With PBEsol, we obtain for Sc2HfPd3Ge3 [Amm2, orthorhombic] an atomic volume of 17 Å^3/atom.
Calculations on ordered CoIn0.2Al0.8 [P4/mmm, tetragonal] with PET-OMat-S (machine-learned potential) yield an atomic volume of 12 Å^3/atom.